crystal & space group & functional & average volume per atom [Å³/atom] \\
\hline
cubic Ti$_3$HgO & Pm-3m & r2SCAN & 14.6 \\